## Ag$_2$CdSiS$_2$Se$_2$ (space group C2), Se-site Te (Te$_{\mathrm{Se}}$), site fraction 1/8
PET-OMat-S+D3(BJ) (machine-learned potential) results
substitution energy: 0.51 eV

## BaSr2Ag6 (space group P6/mmm), Li substituting for Ag, 1 in 18
r2SCAN meta-GGA results
substitution energy: 0.28 eV

## La$_2$Ag$_3$CuAl$_4$ (space group C222), La-site Sr (Sr$_{\mathrm{La}}$), site fraction 1/6
MACE-MPA-0 (machine-learned potential) results
substitution energy: 0.63 eV

## MoIr3 (space group P63/mmc), Rh substituting for Mo, 1 in 6
DFT (PBEsol) results
substitution energy: 1.72 eV

## YZnSn (space group P6$_3$/mmc), Y-site La (La$_{\mathrm{Y}}$) (next to 6 Zn), site fraction 1/12
HSE06 hybrid DFT results
substitution energy: -0.06 eV

## AgGa2Se4 (space group P-42m), Au substituting for Ag, 1 in 4
r2SCAN meta-GGA results
substitution energy: 0.36 eV

## Zr3AgZn2 (space group P4/mmm), Hf substituting for Zr (13-fold site), 1 in 12
optB86b-vdW results
remark: doubtful: it includes the strain energy of another functional's geometry
substitution energy: 0.16 eV

## Ti$_2$Rh (space group I4/mmm), Ti-site Au (Au$_{\mathrm{Ti}}$), site fraction 1/18
BLYP results
remark: doubtful: it includes the strain energy of another functional's geometry
substitution energy: 0.82 eV